TiCoIrGa [F-43m, No. 216]
functional: r2SCAN
gallium 4s occupation number per atom: 1.2
band center ε_4s − EF of occupied Ga states: -7.95 eV
gallium 4p occupation number per atom: 2.6
band center ε_4p − EF of occupied Ga states: -4.09 eV